Calculations on n-type conduction in 2H-copper scandium oxide with r2SCAN + spin-orbit coupling yield a Seebeck coefficient at 300 K (doping 1e+18 per cm³) of -599 μV/K, a Seebeck coefficient at 300 K (doping 1e+19 per cm³) of -402 μV/K, a Seebeck coefficient at 300 K (doping 1e+20 per cm³) of -215 μV/K and a Seebeck coefficient at 300 K (doping 1e+21 per cm³) of -93 μV/K.
Calculations on free holes in BaCuSi2P3 (P21/m) with r2SCAN + spin-orbit coupling (remark: The undoped crystal's own electrons and holes change the coefficient by 10 μV/K or more up to 10¹⁸ per cm³ at 900 K, and the second set's often at heavier doping and lower temperature too. Those values hang on the gap, and on giving electrons and holes the same relaxation time. r2SCAN usually makes a gap too narrow. HSE06 gives these bands a gap of 1.13 eV) yield a Seebeck coefficient at 300 K (doping 1e+18 per cm³) of 458 μV/K, a Seebeck coefficient at 300 K (doping 1e+19 per cm³) of 264 μV/K, a Seebeck coefficient at 300 K (doping 1e+20 per cm³) of 102 μV/K and a Seebeck coefficient at 300 K (doping 1e+21 per cm³) of 27 μV/K.
With HSE06 + spin-orbit coupling, we obtain for n-type conduction in AlGeSe (R-3m) a Seebeck coefficient at 300 K (doping 1e+18 per cm³) of -552 μV/K, a Seebeck coefficient at 300 K (doping 1e+19 per cm³) of -355 μV/K, a Seebeck coefficient at 300 K (doping 1e+20 per cm³) of -167 μV/K and a Seebeck coefficient at 300 K (doping 1e+21 per cm³) of -45 μV/K.
Calculations on free holes in AgScSeS (R3m) with HSE06 + spin-orbit coupling yield a Seebeck coefficient at 300 K (doping 1e+18 per cm³) of 392 μV/K, a Seebeck coefficient at 300 K (doping 1e+19 per cm³) of 205 μV/K, a Seebeck coefficient at 300 K (doping 1e+20 per cm³) of 77 μV/K and a Seebeck coefficient at 300 K (doping 1e+21 per cm³) of 42 μV/K.